{"formula": "monoclinic InGaBP3", "sg": "Cm, monoclinic", "xc": "MS1", "remark": "doubtful: it includes the strain energy of another functional's geometry", "E_f [eV/atom]": -0.20}
{"formula": "Ge4RuP4", "sg": "P1", "xc": "WC", "remark": "doubtful: it includes the strain energy of another functional's geometry", "E_f [eV/atom]": -0.26}
{"formula": "orthorhombic YScAl2O6", "sg": "Pmn21, orthorhombic", "xc": "SevenNet-0 (machine-learned potential)", "E_f [eV/atom]": -3.31}
{"formula": "monoclinic Sc3Au2Al3Zn", "sg": "Cm, monoclinic", "xc": "PBEsol", "E_f [eV/atom]": -0.65}
{"formula": "Au2Ag4InSn3", "sg": "Amm2", "xc": "r²SCAN", "E_f [eV/atom]": 0.05}
{"formula": "monoclinic Co3Ga2SnGe", "sg": "C2/c, monoclinic", "xc": "PBEsol", "remark": "doubtful: it relaxed to a cell whose proportions differ from the given one's by over 8%", "E_f [eV/atom]": -0.19}
{"formula": "monoclinic BaSr5Pd4Cd4", "sg": "C2, monoclinic", "xc": "r²SCAN", "E_f [eV/atom]": -0.47}
{"formula": "trigonal In2Al4P3Sb3", "sg": "P3m1, trigonal", "xc": "LDA", "E_f [eV/atom]": -0.26}